{"formula": "3R-WS2", "experiment": "WS2 (hexagonal, P63/mmc): formation enthalpy = -259.4 kJ/mol (298 K)", "xc": "PBE+D3(BJ)", "formation energy [eV per atom]": -0.9}
{"formula": "SnSSe", "sg": "P-3m1", "xc": "PBE+D3(BJ)", "volume per atom [Å³/atom]": 23}
{"formula": "CsNbF6", "sg": "R-3", "xc": "PBE", "lowest optical-branch frequency at the BZ center (negative for an imaginary mode) [cm^-1]": 28.54}
{"formula": "GeZrO4", "sg": "Cmmm", "xc": "PBEsol", "lowest optical-branch frequency at the BZ center (negative for an imaginary mode) [cm^-1]": 122.7, "relative permittivity εr (electronic contribution, averaged over directions)": 4.936, "zero-frequency electronic refractive index (directional average)": 2.222}